Calculated properties

According to r²SCAN, N on Sb's site in zinc-blende GaSb (space group F-43m) (neutral) has a distance from N to Ga (the 4 nearest Ga) of 2.09 Å and a stretching force constant between N and Ga (the 4 nearest Ga) of 3.2 eV/Å².